First-principles data

Formula & Theory & Remark & Hafnium-chlorine distance in the activated complex (bond being broken) [Å] & Absolute value of the transition-state imaginary frequency, frozen slab [cm^-1] & Total net Bader charge of the adsorbed species in the TS geometry [e] & ZPE correction to E$_{a}$,fwd [eV] \\
\hline
the reaction Hf(NH2)Cl* → Hf(NH2)* + Cl* on Hf/N-terminated HfN(100) & rev-vdW-DF2 & the program warned about an electronic state & 3.84 & 58 & -0.61 & -0.01 \\